triclinic NaGdBr₃Cl in P1̄ was studied in r2SCAN+rVV10, where its Na capacity of the first oxidation step equals 59 mAh/g and its specific capacity for the first step of reduction by sodium equals 20 mAh/g.